1. clean Ge(001)-(2×1) capped with a single atomic layer of Si, reaction SiH3CH3(g) → SiH2CH3* + H* (dissociative adsorption) at the two atoms of one dimer (bare Si and bare Si), 2.56 nm² cell: r²SCAN+rVV10 (remark: not checked against measurements) adsorption energy before reaction (negative if bound) -0.60 eV, reaction energy (from the separated reactants to the product) -2.36 eV
2. pair of neutral Ca and Y atoms in vacuum, lowest electronic state found, spin-unrestricted: scalar-relativistic r²SCAN expectation value of S² (0.25 Å apart) 3.77, expectation value of S² (0.3 Å apart) 3.95, expectation value of S² (0.35 Å apart) 3.75, expectation value of S² (0.4 Å apart) 0.78, expectation value of S² (0.45 Å apart) 0.78, expectation value of S² (0.5 Å apart) 0.78
3. substitutional Sn on one Al site 2.3 Å below the Al-terminated θ-CuAl2(001) surface: rev-vdW-DF2 (remark: this method missed its lab check on pure metals) substitution energy (Sn taken from solid α-Sn, Al returned to solid Al) 0.75 eV, segregation energy (from the like site 4.7 Å deep, negative if this site is favored) 0.04 eV
4. an O vacancy holding one H in amorphous InGaZnO4 (cooled at 3 K/ps), mean over sites, Fermi level at the conduction band minimum, against ½O2 and ½H2: DD-PBE0 (remark: a learned potential made the glass; not checked against measurements) formation energy (charge +1) 3.55 eV
5. monoclinic (P21/c) Hf0.5Zr0.5O2 with Sc on 3.12% of the cation sites and Ta on 3.12% of the cation sites, stress-free, one quasi-random Hf15Zr15ScTaO64 cell: r²SCAN+rVV10 (remark: not checked against measurements) shortest edge of the pseudocubic cell 5.103 Å, middle edge of the pseudocubic cell 5.201 Å, longest edge of the pseudocubic cell 5.268 Å
6. gallium-doped Al0.75Sc0.25N, rocksalt phase, doping level 16.7% of cation sites, stress-free, one quasi-random Al28Sc12Ga8N48 cell: r²SCAN+rVV10 effective coordination number of Al 5.9, mean bond length of Al 2.060 Å, effective coordination number of Sc 5.9, mean bond length of Sc 2.162 Å, effective coordination number of Ga 5.9, mean bond length of Ga 2.106 Å
7. rock salt Ga0.75Sc0.25N with Lu on 2.08% of the cation sites, stress-free, one quasi-random Ga35Sc12LuN48 cell: r²SCAN+rVV10 effective coordination number of N 5.9, mean bond length of N 2.145 Å
8. amorphous InZnO_x (In/Zn = 1/3), O atom (of those within 4 Å) whose 1s level changes most at interstitial H (charge -1): LAK ΔSCF on r²SCAN geometries (remark: not checked against measurements; a learned potential made the glass; some sites include a lasting rearrangement of the glass; most sites probably have a lower form) scatter (1σ) of the core-level O 1s binding-energy shift (over 16 sites) 0.40 eV
9. amorphous InZnO_x (In/Zn = 2/1), Zn atom (neighbours O at 1.94, 2.01, 2.02 and 2.07 Å; H at 1.72 Å; nearest metal Zn at 2.99 Å; 1.72 Å from the defect) at interstitial H (charge 0; as H on metal; nearest metals Zn at 1.7 Å, Zn at 2.4 Å, In at 2.8 Å, In at 3.1 Å and Zn at 3.2 Å): HSE06 on r²SCAN geometries (remark: a learned potential made the glass; the structure isn't a minimum in HSE06; this form is never the stable one in HSE06) net s spin on the atom (in its PAW sphere) -0.004 electrons, net p spin on the atom (in its PAW sphere) 0.006 electrons, net d spin on the atom (in its PAW sphere) 0.064 electrons
10. gas-phase reaction e + Mo(CO)5 → CO⁺ + Mo(CO)4 + 2e: ωB97M-V//ωB97X-D3(BJ) (remark: not checked against measurements) thermochemical threshold energy at 0 K 15.71 eV
11. carbon interstitial embedded in the layer of an unsupported 1T-PtSe2 monolayer: r²SCAN+rVV10 most stable charge with Fermi level in mid gap 0.00 e
12. 8.33 cation% B-doped layered hexagonal AlN (buckling suppressed, dopants filling complete columns parallel to c), stress-free, Al44B4N48 cell: DFT-LDA (remark: not checked against measurements) lattice constant a 3.207 Å, lattice constant c 4.154 Å